{"formula": "germanium (Ge)", "sg": "Fd-3m, no. 227", "case": "compressed along the [110] axis, cell otherwise free to relax", "xc": "DFT (PBEsol)", "remark": "not checked against measurements", "ideal compressive strength (first peak of the true stress) [GPa]": 17.4, "engineering compressive strain at the peak stress [%]": 14}